Computed values

r2SCAN+rVV10 predicts that calcium hydride fluoride (space group No. 216) (remark: doubtful: it includes the strain energy of another functional's geometry) has an E_mix (ref. CaF₂ and CaH₂, both Fm3̄m) of 11.11 meV per atom.